First-principles data

Task: estimate the GGA-PBEsol result for a (010) slab of yttrium orthoaluminate (ca. 11 Å thick, in the ordered crystal's own setting).
Answer: computed minimum vertical band gap 3.732 eV